DFT results

1. amorphous gallium-zinc oxide (1:2 Ga:Zn), O atom (neighbours Ga at 1.82 Å (which has 4 O), Zn at 1.92 Å (4 O), Zn at 1.94 Å (4 O)), pristine, quenched model 3, 1 eV broadening, energies calibrated against the measured ZnO peak: r2SCAN with a full core hole (remark: not checked against measurements; a learned potential made the glass) σ_peak (O K-edge absorption, 1st of 2 peaks) 1.09 Mb, O K-edge absorption cross section at the 2nd of 2 peaks 0.37 Mb
2. amorphous In2O3 (a-In2O3), O atom (of a hydroxyl; neighbours In at 2.12 Å (which has 5 O), In at 2.19 Å (6 O); H at 0.988 Å; 0.99 Å from the defect) at interstitial H (charge +1; as a hydroxyl; nearest metals In at 2.5 Å, In at 2.6 Å, In at 2.7 Å, In at 2.8 Å and In at 3.0 Å): HSE06 ΔSCF on r2SCAN geometries (remark: a learned potential made the glass; without the cell's charged background, about 0.2 eV higher per unit of positive charge) oxygen 1s core-level binding energy minus its mean value in the film without defects 1.36 eV
3. S-site-doped 2H-MoS2 (P63/mmc) with an atomic ratio N/(S + N) of 1.56% (5.8×10²⁰ cm⁻³), layered bulk crystal, periodically repeated neutral dopants, lattice parameters fixed at the undoped r2SCAN+rVV10 values: r2SCAN on r2SCAN+rVV10 geometries (remark: the same calculation in HSE06 missed its lab check) relative SOC shift of the hole optical mass in the pristine crystal under equivalent rigid-band hole doping 0.0 %
4. CoSi2 in Fm-3m, cleavage through a sheet of Hf on Co sites in the (111) plane, fluorite-type structure, 2.05 Hf per nm² or 1 per 4 primitive cells of the plane, neutral cell, cut between atomic planes 1.53 Å apart, with Si outermost on both sides, with Hf in the crystal before cleaving: r²SCAN Hf Bader charge 1.29 e, closest Hf-Si contact 2.564 Å, elongation along the sheet normal 0.18 Å
5. adsorbate-free Co (0001) facet, surface Co atom (bonded to 9 Co, and to C of the adsorbate; level with the adsorbate-free surface's top heavy atom) beside intact adsorbed benzotriazole, adsorbate coverage of 1.19 per nm²: PBEsol ΔSCF on r2SCAN+rVV10 geometries (remark: its lab check passed, but had no case like this; its calibration, in a metal, may not carry over; about the mean of a spin-split line) Co 2p3/2 BE (vs. EF, one-point calibration to experiment) 778.16 eV
6. alpha-quartz SiO2, hydrogen–vacancy defect pair (H_i–V_Si), spin magnetic moments of 1 and 0 μB in charge states -2 and -3, respectively, metastable in charge state -3: HISS (remark: one charge is never the lowest (negative U); an unsure charge correction; other motions may carry the capture; the carrier changes its orbital on the way; one vibration describes it poorly; such barriers missed their lab check, and real ones can be far lower) hole capture barrier from Marcus theory (initial charge state -3) 1.88 eV
7. amorphous indium-zinc oxide (2:1 In:Zn), In atom (bonded to 5 O at 2.06 to 2.24 Å), pristine structure from quench run 3: HSE06 on r2SCAN geometries (remark: such values missed their lab check, which had only other elements; a learned potential made the glass; the sign means little, as η is near 1) ¹¹⁵In NQCC (C_Q) 101 MHz
8. unsupported (011) nanosheet comprising 8 cationic layers of orthorhombic Pca21-HfO2, polar axis along c, 3 O replaced by NH on each surface per 37 Å² cell: r2SCAN+rVV10 (remark: not checked against measurements; it may have no barrier to the lower form; sensitive to the arrangement of H; only metastable) vacuum level difference between the polar faces (positive minus negative) -0.86 eV
9. aqueous-phase Ge–O bond cleavage by H2O in the Ge(OH)F2-OSiH3 model cluster for the oxide of SiGe, 3 additional explicit water molecules, pure water, associative mechanism: r2SCAN-D4/SMD//B3LYP-D4 (remark: this method missed its lab check; no saddle was found, so a constrained structure stands in for it; in ωB97M-V/SMD it lies below a neighboring minimum, so is no barrier from that side) Gibbs free energy of the first transition state (Ge-O bond formation) relative to the separated reactants at 25 °C 11.6 kJ mol⁻¹
10. hydroxyl-terminated α-Al2O3(0001) at a bridging OH coverage of 15.3 nm⁻², O atom (bonded to C and Zr; one of 4 alike) of intact adsorbed Zr(OMe)4, adsorbate coverage of 0.73 per nm²: r2SCAN on r2SCAN+rVV10 geometries ground-state Bader charge of O -1.21 e, O Bader charge (core-hole state, incl. hole charge) -0.71 e, gain in QTAIM electron population of the adsorbate due to the core hole (exaggerates the charge transfer) 0.15, range (max − min) of O 1s shifts over like atoms in the initial-state approximation 0.16 eV
11. B3-type AlN with cation-site occupancies of 16.7% Sr and 16.7% Ti, cell and ions relaxed to zero stress, single Al32Sr8Ti8N48 SQS cell: r2SCAN+rVV10 (remark: not checked against measurements) a-axis lattice constant 4.587 Å
12. amorphous indium-gallium oxide (1:2 In:Ga), Ga atom (neighbours O at 1.85, 1.90, 2.04, 2.30 and 2.32 Å; H at 1.62 Å; nearest metal In at 2.96 Å; 1.62 Å from the defect) at interstitial H (charge -1; as H on metal; nearest metals Ga at 1.6 Å, In at 2.1 Å, Ga at 2.8 Å, Ga at 2.8 Å and Ga at 2.8 Å): LAK ΔSCF on r2SCAN geometries (remark: not checked against measurements; a learned potential made the glass; usually not the lowest form at this charge; without the cell's charged background, about 0.2 eV higher per unit of positive charge) gallium 2p core-level binding energy minus its mean value in the film without defects -0.12 eV
13. InGaZnO4 (amorphous, low density, 4.75 g/cm³), In atom (neighbours O at 2.03, 2.08, 2.09 and 2.13 Å; nearest metal Zn at 3.26 Å; 5.42 Å from the defect) at an O vacancy holding one H (charge 0; as H on metal; the missing O was bonded to 2 In, 1 Ga and 1 Zn; nearest metals In at 1.9 Å, In at 2.5 Å, Zn at 2.6 Å, Ga at 2.9 Å and Zn at 3.4 Å): LAK on r2SCAN geometries (remark: not checked against measurements; a learned potential made the glass; it may ionize in a larger cell; the isotropic part lacks core polarization; this form is never the stable one in HSE06) A_iso(¹¹⁵In) 134 MHz, principal value of A(¹¹⁵In) with the smallest magnitude 133 MHz, ¹¹⁵In A-tensor principal value (middle by absolute value) 134 MHz, largest-magnitude eigenvalue of the In-115 hyperfine matrix 135 MHz
14. initially bare InP(110), after adsorbing 10.9 Br per nm², removal of one surface atom as InBr3(g), 1.47 nm² cell: HSE06//r2SCAN+rVV10 (remark: not checked against measurements; a rebuilt layer, which a real surface needn't reach; an upper bound) ΔE_rem (minimum over sites found, any ligands supplied by the surface) 1.51 eV
15. amorphous indium-gallium oxide (2:1 In:Ga), O atom (bonded to 4 In at 2.13 to 2.23 Å), pristine structure from quench run 8: HSE06 on r2SCAN geometries (remark: such values missed their lab check; a learned potential made the glass) NQCC C_Q for ¹⁷O -1.60 MHz
16. atomic Ni adsorbed on Ni/Si-terminated NiSi(010) (axes b < a < c): r2SCAN+rVV10//rev-vdW-DF2 (remark: the same calculation in rev-vdW-DF2 missed its lab check) E_form relative to bulk Ni -0.46 eV
17. amorphous gallium-zinc oxide (1:1 Ga:Zn), O atom (of a hydroxyl; neighbours Ga at 1.88 Å (which has 4 O), Zn at 1.99 Å (4 O); H at 0.985 Å; 0.99 Å from the defect) at interstitial H (charge -1; as a hydroxyl; nearest metals Zn at 2.4 Å, Ga at 2.5 Å, Ga at 2.6 Å, Zn at 2.6 Å and Ga at 2.9 Å): r2SCAN ΔSCF (remark: a learned potential made the glass; metals trap two of the electrons; without the cell's charged background, about 0.2 eV higher per unit of positive charge) oxygen 1s core-level binding energy minus its mean value in the film without defects 1.00 eV
18. CH2CHCH2_ad on the IrAl(110) facet terminated by both Al and Ir and already bearing Al(CH3) at a surface density of 5.9 nm⁻², simulation cell of 1.02 nm² in the surface plane: r2SCAN+rVV10//rev-vdW-DF2 (remark: the same calculation in rev-vdW-DF2 missed its lab check on clean surfaces) formation energy relative to CH4(g) and H2(g) 4.43 eV
19. Pt(111)-(2×2)-O (θ = 1/4, fcc sites), C atom (in C5H4N; bonded to H, N and C) of reacted pyridine (split into C5H4N (on O and Pt) and H (on Pt)), adsorbate coverage of 0.94 per nm²: PBEsol ΔSCF on r2SCAN+rVV10 geometries (remark: its lab check passed, but had no case like this; other products may be lower) C 1s BE (vs. EF, one-point calibration to experiment) 284.66 eV
20. oxygen vacancy near the a-SiO2/β-Ga2O3(-201) interface, 6.1 Å into the β-Ga2O3 layer from interface 2, site with 4 gallium neighbours: r²SCAN (remark: one site in one model; not converged with the cell's size; an unsure charge correction; the same calculation in HSE06 missed its lab check) ε(+2/0) above the β-Ga2O3 valence band maximum 2.17 eV
21. diamond cubic Si in Fd-3m, #227, carbon–tellurium defect pair (C_i–Te_Si), spin state with total moment 1 μB for defect charge +1 and 0 μB for defect charge 0: DD-r2SCAN (remark: such values missed their lab check) 0 K emission peak width (FWHM) for capture of a CBM electron by the +1 charge state 0.12 eV, emission bandwidth at 0 K for hole capture by a center of charge 0 0.12 eV
22. TiI4 adsorbed on Al-terminated γ-TiAl(110) precovered with 17.5 Al per nm², simulation cell of 1.37 nm² in the surface plane: RPBE//rev-vdW-DF2 (remark: the same calculation in rev-vdW-DF2 missed its lab check on clean surfaces; an adsorbed state may be short-lived; it may split as it lands; may include the slab's own magnetism; it binds differently on the clean surface) weakening of adsorption relative to the clean surface (positive if weaker) -0.41 eV
23. W in Im-3m, ordered alloy with V on 1 of 16 W sites, neutral W15V cell of symmetry Pm-3m, in tension along [100], other stresses relaxed: r²SCAN lateral strain ε_lat normal to the plane containing the load axis and [010] at 15% longitudinal tensile strain -4.3 %, lateral strain ε_lat normal to the plane containing the load axis and [010] at 17.5% longitudinal tensile strain -5.2 %, lateral strain ε_lat normal to the plane containing the load axis and [010] at 18.8% longitudinal tensile strain -5.6 %, lateral strain ε_lat normal to the plane containing the load axis and [010] at 20% longitudinal tensile strain -6.1 %
24. rhombohedral perovskite LaAlO3, substitutional antimony on the aluminum site, lowest formation energy configuration for each q: HSE06 (remark: rough, as the host's stress is far from linear; not checked against measurements) lowest eigenvalue of the elastic dipole tensor in charge state 0 (positive for lattice expansion) 14.9 eV, intermediate eigenvalue of the elastic dipole tensor in charge state 0 (positive for lattice expansion) 36.0 eV, largest principal value of the elastic dipole tensor in charge state 0 (positive for lattice expansion) 36.0 eV